Calculated properties

When ScNbO4 [P-4m2] is calculated with DFT (PBE) (remark: doubtful), the mean electron mass is 0.63 electron masses.
We ran DFT (PBE) on HfTa2NbN4 [P3m1] and found that its volume is 13.6 Å³ per atom.
When TaRuCoAl [P4mm] is calculated with MACE-MPA-0 (machine-learned potential), the bulk modulus is 223 GPa.
We ran PBE0 on Cd4S2SeTe [P3m1] and found that its computed smallest direct gap is 1.310 eV.
We ran DFT (PBEsol) on TaNb3As2Bi2 [Pmm2] and found that its energy of formation is -0.14 eV per atom.
When Rb2PtC2 [P-3m1] is calculated with CHGNet 0.3.0 (machine-learned potential), the lowest optical phonon at the zone centre (negative if imaginary) is 39.67 cm⁻¹.
When wurtzite SnC is calculated with PET-OMat-S (machine-learned potential), the volume is 16.4 Å³ per atom.
We ran DFT (PBE) on Sc4InN5 [C2/m] (+1% uniaxial strain along [100]) and found that its energy relative to the unstrained cell is 1.259 meV/atom and its uniaxial stress, positive in tension is 3.404 GPa.